At the PBEsol level, ordered Ga₀.₂₅Al₀.₅In₀.₂₅As₀.₅P₀.₂₅Sb₀.₂₅ [Pm, No. 6] shows a formation energy of -0.3 eV per atom.